Formula; Symmetry; Case; Functional; Remark; Surface formation energy [J m⁻²]
(110)-oriented Y2Ni3 surface; Cmce; 8.8 Å film; r2SCAN+rVV10; -; 1.8
(001)-oriented Sc2SbS surface; Pnma; 13.1 Å film; DFT (r2SCAN); -; 1.5
(001)-oriented Nb6Mo5Ru surface; Immm; 13.5 Å film; rev-vdW-DF2; doubtful: it includes the strain energy of another functional's geometry; 3.0
(001)-oriented Ca2ScO3 surface; Immm; 9.9 Å film; DFT (PBEsol); -; 0.9